First-principles data

## CaTi2Pt2 (I4/mmm)
r²SCAN results
ρ: 8.699 g/cm3
⟨dNN⟩: 2.711 angstrom
a: 4.372 angstrom
length of lattice vector c: 10.51 angstrom
mean bond length between the Ti site and its 4 nearest neighbours: 2.549 angstrom

## HfSn3S8 (P2)
WC results
remark: doubtful: it includes the strain energy of another functional's geometry
formation energy from the elements: -0.58 eV/atom